Simulation summary

Crystal & Space group & Case & Functional & Remark & Result \\
\hline
GdOBr & No. 129 & - & SevenNet-l3i5+D3(BJ) (machine-learned potential) & without LO-TO splitting & highest phonon wavenumber at q = 0 (without LO–TO splitting) 487 cm⁻¹ \\
MgMnO2 & P4/mmm & - & LDA & not the ground state & calculated bandgap energy 0.0 eV \\
SrGaSnH & P3m1 & - & GW (G₀W₀@LDA) & - & calculated bandgap energy 0.7 eV \\
LiAlTaP3 & No. 40 & sheared by +1.5% between the [001] and [010] axes & PBEsol & - & near-Fermi-level density of states (DOS, window half-width ≈ 0.4 eV) 0.294 states/eV per atom; strain energy per atom 0.172 meV atom⁻¹; shear stress component 0.204 GPa \\